DFT results

B diffusion along the (21-31) twin boundary in hcp Ru by RPBE (remark: the same calculation in r2SCAN missed its lab check) => segregation energy from its most stable site in bulk Ru (negative if bound) -2.09 eV